First-principles data

orthorhombic CaMoO$_{3}$; r²SCAN; theoretical density 5.16 g/cm^3; formation energy with respect to competing phases 34 meV per atom; cohesive energy E$_{c}$ 5.86 eV atom⁻¹; D(E$_{F}$) 0.26 per eV per atom [measured: density = 5.171 g/cm³ (perovskite type, X-ray cell volume)]
delta-Ni$_{5}$Ga$_{3}$; r²SCAN; theoretical density 9.08 g/cm^3; formation energy with respect to competing phases -3 meV per atom; cohesive energy E$_{c}$ 4.33 eV atom⁻¹; D(E$_{F}$) 0.48 per eV per atom
LuBi(BO$_{3}$)$_{2}$ (C2/m, No. 12); r²SCAN; theoretical density 6.95 g/cm^3; formation energy with respect to competing phases 17 meV per atom; cohesive energy E$_{c}$ 6.25 eV atom⁻¹
AgSrScSe3 (Cmcm); r²SCAN+rVV10; theoretical density 5.58 g/cm^3; formation energy with respect to competing phases 55 meV per atom; cohesive energy E$_{c}$ 4.52 eV atom⁻¹